formula & case & method & remark & E − E_polar at 2 V/nm [meV per 5-atom cell] \\
\hline
α-In2Se3-type monolayer of Ga2Se3 at the transition state of uniform reversal with its dipole opposite to the polar form's & the polar form is taken with its fourfold metal below and sixfold above, in an applied vertical field D/ε0, positive upward, atoms held fixed & r2SCAN+rVV10 & not checked against measurements & 16.76 \\